When LiAgCu2Br4 [I-42m, #121] is calculated with r2SCAN+rVV10 shifted to the HSE06 gap, the RI at 589 nm (polarization ⊥ c) is 2.03 and the c-axis refractive index at 589 nm is 2.01.